MS1 gives the Sn_As defect in In3AlN3As (space group No. 156) (1 out of 4) a N(E) within ~0.4 eV of E_F of 0.111 states/eV per atom.
AM05 gives the neutral Ti_i defect in Ti4C2AsP (space group No. 187) (periodic cell with 32 atoms) a N(E) within ~0.4 eV of E_F of 0.446 states/eV per atom.
BEEF-vdW predicts that Ba2IrPt3Ge4 (space group P-4m2) has a N(E) within ~0.4 eV of E_F of 0.576 states/eV per atom.
SOGGA gives NbNiB (space group P-62m) (remark: doubtful: the average over energy may be far from the value at the Fermi level itself, and can even change the other way) a N(E) within ~0.4 eV of E_F of 0.587 states/eV per atom.
r²SCAN predicts that a neutral Pd interstitial in YPd2Sn (space group P63/mmc) (32-atom cell) has a N(E) within ~0.4 eV of E_F of 0.472 states/eV per atom.
r²SCAN+SOC gives Li substituting for Pd (next to 3 In and 9 Pd) in Pd2CuIn (space group P3m1) (5.56% Li) a N(E) within ~0.4 eV of E_F of 0.472 states/eV per atom.
r²SCAN predicts that Hf2CrMn3 (space group No. 166) (remark: doubtful) has a N(E) within ~0.4 eV of E_F of 0.675 states/eV per atom, a spin polarization around the Fermi energy of -3.52 % and a maximum spin magnetic moment on a single atom of 2.751 μ_B.
PBEsol predicts that the Pb_Al defect in triiron aluminide (Fe3Al) (space group No. 139) (1 out of 8) has a N(E) within ~0.4 eV of E_F of 0.956 states/eV per atom, a spin polarization around the Fermi energy of -30.55 %, a net magnetic moment of the simulation cell (spin only) of 47.38 μ_B and a maximum spin magnetic moment on a single atom of 2.448 μ_B.
PBEsol predicts that the Cd_Al defect in iron monoaluminide (FeAl) (space group No. 221) (1 out of 16) has a N(E) within ~0.4 eV of E_F of 1.154 states/eV per atom, a spin polarization around the Fermi energy of -59.57 %, a net magnetic moment of the simulation cell (spin only) of 11.57 μ_B and a maximum spin magnetic moment on a single atom of 0.870 μ_B.
r²SCAN+D3(BJ)-ATM+SOC gives the neutral In_Y defect in Y3PdAuAgIn3 (space group No. 143) (periodic cell with 27 atoms) a N(E) within ~0.4 eV of E_F of 0.410 states/eV per atom.
PBEsol gives the neutral V_Co defect (site 4 of 4) in Mg3NbCo8 (space group No. 156) (periodic cell with 36 atoms) a N(E) within ~0.4 eV of E_F of 1.158 states/eV per atom, a spin polarization around the Fermi energy of -35.65 %, a net magnetic moment of the simulation cell (spin only) of 22.27 μ_B and a maximum spin magnetic moment on a single atom of 1.326 μ_B.
r²SCAN+rVV10 gives Sc3Cu2Ga9 (space group No. 71) a N(E) within ~0.4 eV of E_F of 0.323 states/eV per atom.